First-principles data

According to HSE, an iridium-on-magnesium substitution (Ir$_{Mg}$) in normal spinel MgAl$_{2}$O$_{4}$ has an Ir–O nearest-neighbour bond length for charge +3 of 1.83 Å, a displacement of Ir from the lattice site in charge state +3 of 0.09 Å, an Ir–O nearest-neighbour bond length for charge +2 of 1.91 Å, a displacement of Ir from the lattice site in charge state +2 of 0.17 Å, an Ir–O nearest-neighbour bond length for charge +1 of 1.94 Å and a displacement of Ir from the lattice site in charge state +1 of 0.17 Å.
According to transition-state theory on HSE06-D3(BJ)//r²SCAN+rVV10, the reaction O-H* + O-SiHMe2* → (O)2SiMe2* + H2 (later ligand exchange; following O-H* + SiH2Me2 → O-SiHMe2* + H2; the grafted Si is bonded to one O of the surface) on OH-terminated amorphous SiO$_{2}$ (4.1 OH/nm²) (1.45 nm² cell) (remark: r2SCAN+rVV10 missed its lab check on barriers; one patch of a glass that a learned potential made) has a log10 of the rate coefficient for crossing the barrier, in s⁻¹, at 100 °C of -9.9, a log10 of the rate coefficient for crossing the barrier, in s⁻¹, at 200 °C of -5.4, a log10 of the rate coefficient for crossing the barrier, in s⁻¹, at 300 °C of -2.6 and a log10 of the rate coefficient for crossing the barrier, in s⁻¹, at 400 °C of -0.5.
According to r²SCAN ΔSCF on r²SCAN+rVV10 geometries, a C atom (bonded to H and 2 C; one of 4 alike) of intact adsorbed benzotriazole on (2×2)-O/Ru(0001) (0.25 ML, hcp hollow) (coverage 0.99 per nm²) (remark: not checked against measurements) has a core-level C 1s binding-energy shift (relative to C bonded to H and 2 C in gaseous benzotriazole, a mean over 4 such atoms, after adding the adsorbate-free surface's work function) of -1.45 eV, an initial-state part of the C 1s shift (relative to C bonded to H and 2 C in gaseous benzotriazole, a mean over 4 such atoms, after adding the adsorbate-free surface's work function) of 1.16 eV and a final-state (screening) part of the C 1s shift (relative to C bonded to H and 2 C in gaseous benzotriazole, a mean over 4 such atoms, after adding the adsorbate-free surface's work function) of -2.61 eV.
According to r²SCAN, an O atom (bonded to 2 Ga and 1 Zn at 1.83 to 1.95 Å) (the lower in coupling of 2 such) in amorphous ternary oxide containing gallium and zinc in a mole ratio of 1 to 1 (defect-free, quenched sample 3) (remark: such values missed their lab check; a learned potential made the glass) has a ¹⁷O QCC (C_Q) of 4.00 MHz and a η$_{Q}$ of 0.56.
According to PBEsol on r²SCAN geometries, gallium diffusion via vacancies in cubic intermetallic ScAl (space group Pm$\bar{3}$m) (on Al's site, paired with a vacancy of Al) (remark: the same calculation in r2SCAN missed its lab check; the whole cell distorts, so it may depend on the cell's size; an upper bound) has an activation energy for diffusion with a frozen-in vacancy concentration of 2.51 eV.
According to r²SCAN, an O atom (bonded to 1 In, 1 Ga and 1 Zn; 1.64 Å from the defect) at an O vacancy holding two H (charge +2; as one H on metal and a hydroxyl; the missing O was bonded to 1 In, 1 Ga and 1 Zn; nearest metals Zn at 1.9 Å, Ga at 2.1 Å, In at 2.9 Å, Ga at 3.3 Å and Ga at 3.3 Å) in amorphous In-Ga-Zn-O (In:Ga:Zn = 1:2:1) (remark: such values missed their lab check; a learned potential made the glass) has a ¹⁷O QCC (C_Q) of -4.14 MHz and a η$_{Q}$ of 0.61.
According to rev-vdW-DF2, an ordered monolayer of the phosphonic acid C6H6F9O3P (R-PO(OH)2 → RPO3H* + ½ H2, R = 1H,1H,2H,2H-perfluorohexyl) on (0001) face of bare cobalt (3.17 molecules per nm², 1 per cell) (remark: not checked against measurements; uncertain by about 0.2 μB) has a Δμ$_{spin}$ of the ferromagnetic slab (coated − uncoated) of 0.0 μB per molecule.
According to HSE, an oxygen vacancy close to the interface between amorphous SiO$_{2}$ and (010) β-Ga$_{2}$O$_{3}$ (0.4 Å into the amorphous SiO2 from interface 1, at a site bonded to 2 Ga + 1 Si) (remark: one site in one model) has a M$_{tot}$ (spin) for charge state +2 of 0.00 μB and a minimum gallium–gallium separation across the vacancy in the +2 charge state of 3.24 Å.
According to RPBE//rev-vdW-DF2, Cl transfer from adsorbed Al(N(CH$_{3}$)$_{2}$)2Cl to the Al-terminated NiAl(100) surface to leave adsorbed Al(N(CH$_{3}$)$_{2}$)2 has a reaction barrier measured from the adsorbed reactant of 0.44 eV and an apparent activation energy relative to the gas-phase reactant of -1.54 eV.
At the LAK on r²SCAN geometries level, an O atom (bonded to 1 In and 2 Ga; 2.98 Å from the defect) at interstitial H (charge +1; as a hydroxyl; nearest metals Ga at 2.4 Å, Ga at 2.5 Å, In at 2.6 Å, Ga at 2.9 Å and In at 3.3 Å) in amorphous ternary oxide containing indium and gallium in a mole ratio of 1 to 2 (remark: such values missed their lab check; a learned potential made the glass; includes a lasting rearrangement of the glass) shows a ¹⁷O QCC (C_Q) of 5.27 MHz.
At the RPBE on r²SCAN geometries level, interstitial Be in Nb2N (space group P-31m) (remark: not checked against measurements) shows an E$_{sol}$(Be) vs. bulk Be of 1.94 eV.
According to r²SCAN ΔSCF, a lanthanum-on-aluminum substitution adjacent to a calcium-on-aluminum substitution (La$_{Al}$–Ca$_{Al}$) in alpha-Al$_{2}$O$_{3}$ (charge -1, atom: O with 2 Al at 1.78 to 1.89 Å, 1 La at 2.12 Å and 1 Ca at 2.24 Å, 2.1 Å from the defect) (remark: such values missed their lab check) has an O 1s binding energy shift with respect to the pristine bulk of -1.63 eV, an O 1s initial-state CLS vs. defect-free bulk of -1.36 eV and a core-hole screening component of the oxygen 1s XPS chemical shift vs. the defect-free crystal of -0.27 eV.
At the r²SCAN+rVV10 level, one Kr atom in amorphous La2Si2O7 (remark: not checked against measurements; a learned potential made the glass; in some cells a lower path may be missing, or the top is approximate, as no saddle converged, or what the saddle joins is unconfirmed, or one of the path's saddles is unconfirmed, so the barrier may be too low, or the energy may include a settling of the glass, or the gas only turns or shifts at the saddle) shows a median permeation barrier over 5 cells (highest point on the lowest-barrier path through the glass, relative to the free gas) of 3.37 eV and a zero-point-corrected permeation barrier (maximum along the most favorable pathway through the glass, referenced to the isolated gas-phase species, median of 5 simulation cells) of 3.38 eV.
At the LDA on r²SCAN+rVV10 geometries level, a free-standing (100) film of 6 cation layers cut from polar orthorhombic (Pca21) ZrO2 (polar axis c, 1×2 cell, bare, doped with 2 Sm for Zr and 1 O vacancy per 51 Å² cell, dopants in the outermost cation layer) (remark: the same calculation in r2SCAN+rVV10 missed its lab check; the doped film is only metastable; the doped film is only metastable with the dopants in the middle; includes a rearrangement of a face with the dopants in the middle) shows an E$_{seg}$, energy with the dopants at the segregated site minus that with them at the film center of -0.721 eV per Sm.
At the r²SCAN ΔSCF level, a vacant arsenic site adjacent to a magnesium-on-gallium substitution (Va$_{As}$–Mg$_{Ga}$) in gallium arsenide GaAs (charge +2, atom: Ga with 3 As at 2.39 to 2.40 Å, 3.0 Å from the defect) (remark: such values missed their lab check, which had only other elements; one k-point can split like atoms by about 0.3 eV) shows a Ga 2p binding energy shift with respect to the pristine bulk of 0.93 eV, a Ga 2p initial-state CLS vs. defect-free bulk of 1.05 eV and a core-hole screening component of the gallium 2p XPS chemical shift vs. the defect-free crystal of -0.12 eV.
According to r²SCAN, an O atom (bonded to 2 In and 2 Ga; 2.88 Å from the defect) at an O vacancy (charge +2; the missing O was bonded to 3 Ga; nearest metals Ga at 2.0 Å, Ga at 2.2 Å, Ga at 2.3 Å, Ga at 3.2 Å and In at 3.5 Å) in amorphous ternary oxide containing indium and gallium in a mole ratio of 1 to 1 (remark: not checked against measurements; a learned potential made the glass; without the cell's charged background, about 0.2 eV higher per unit of positive charge; with the core hole its sign may differ) has an O 1s BE shift (initial state only) vs. mean O BE of the defect-free film of 0.49 eV and an initial-state O 1s core-level shift (CLS) from the same atom's binding energy in the pristine structure of 0.29 eV.